Cu2InAlSe4 (I-4), neutral Al-on-Cu antisite (site 2 of 2), 32-atom cell, from the pure elements; optB88-vdW (remark: doubtful: it includes the strain energy of another functional's geometry); defect formation energy 1.14 eV
TiHfSi2 (Pmn21, no. 31), neutral V_Ti defect, 32-atom cell, from the pure elements; PET-OMAD-S (machine-learned potential); defect formation energy 3.10 eV
MnPd2Li (Fm-3m), neutral Pd vacancy, 32-atom cell, from the pure elements; DFT-PBEsol; defect formation energy 1.83 eV
Sn2GeSiO8 (Cmmm, no. 65), neutral V_O defect (next to 1 Ge and 2 Sn), 24-atom cell, from the pure elements; DFT-PBE (remark: doubtful: it includes the strain energy of another functional's geometry); defect formation energy 3.65 eV
TaScB4 (Pmmm, no. 47), neutral Sc_Ta defect, under -1.5% of biaxial strain in the (001) plane ({10-10} on the underlying hexagonal axes), 24-atom cell, from the pure elements; DFT-PBE; defect formation energy -0.09 eV
ZrHf2Se6 (P-3m1, no. 164), neutral V_Se defect (site 3 of 3), 36-atom cell, from the pure elements; MACE-MPA-0+D3(BJ) (machine-learned potential); defect formation energy 3.30 eV
BaAlGe (P-6m2), neutral Ge vacancy, 24-atom cell, from the pure elements; DFT-r2SCAN; defect formation energy 2.65 eV
In3ScN4 (Pm-3m, no. 221), neutral V_Sc defect, 32-atom cell, from the pure elements; PET-OMat-S (machine-learned potential); defect formation energy 8.00 eV
PdPtGeSi (Pmn21, no. 31), neutral V_Pd defect, 32-atom cell, from the pure elements; DFT-PBEsol; defect formation energy 1.53 eV
MgCdHgZnTe4 (I-4), neutral Cd-on-Mg antisite, 32-atom cell, from the pure elements; DFT (LDA); defect formation energy 0.94 eV
SnGeSi6 (P-42m, no. 111), neutral Si_Ge defect, 32-atom cell, from the pure elements; DFT-PBE; defect formation energy -0.02 eV
RuGe (Pm-3m), neutral Ru vacancy, 32-atom cell, Ru-rich; LAK (remark: doubtful: it includes the strain energy of another functional's geometry); defect formation energy 1.39 eV
B20 CoSi, neutral V_Co defect, 32-atom cell, Co-rich; DFT-PBEsol; defect formation energy 1.59 eV
Al2GaInO6 (Cm, no. 8), neutral H_i defect, 30-atom cell, from the pure elements; WC (remark: doubtful: it includes the strain energy of another functional's geometry); defect formation energy 1.13 eV
Ga3InP4 (R3m, no. 160), neutral V_In defect, 32-atom cell, from the pure elements; DFT-PBEsol; defect formation energy 3.25 eV
GeSiCSn (P3m1, no. 156), neutral Si_Ge defect, 36-atom cell, from the pure elements; DFT-PBE; defect formation energy -0.10 eV
MnS (I-4m2, no. 119), neutral S_i defect, 32-atom cell, Mn-rich; DFT-r2SCAN; defect formation energy 4.61 eV
CoTiSi (P31m, no. 157), neutral V_Si defect (next to 3 Co and 6 Ti), 27-atom cell, from the pure elements; DFT-r2SCAN; defect formation energy 3.51 eV
HfSiC2 (P63mc, no. 186), neutral Si_C defect (next to 1 Hf and 3 Si), under +0.8% of biaxial strain in the (0001) plane (on the ordered crystal's own axes), 32-atom cell, from the pure elements; DFT-PBEsol; defect formation energy 0.61 eV
MnCsI3 (P63/mmc, no. 194), neutral V_I defect, 30-atom cell, from the pure elements; DFT-r2SCAN (remark: doubtful: it includes the strain energy of another functional's geometry); defect formation energy 3.29 eV
Ti2CN (P-3m1, no. 164), neutral V_N defect (site 2 of 2), 48-atom cell, from the pure elements; SevenNet-l3i5 (machine-learned potential); defect formation energy 3.17 eV
Al3PAs2 (I-4m2, no. 119), neutral V_Al defect (next to 4 As), 30-atom cell, from the pure elements; DFT-PBEsol (remark: doubtful); defect formation energy 4.18 eV
alpha-Si3N4 (P31c, no. 159), neutral V_N defect (site 2 of 4), 28-atom cell, N-rich; LAK (remark: doubtful: it includes the strain energy of another functional's geometry); defect formation energy 6.48 eV
MoGeSi (Pmn21, no. 31), neutral V_Ge defect (8-fold site), 24-atom cell, from the pure elements; SevenNet-l3i5 (machine-learned potential); defect formation energy 1.39 eV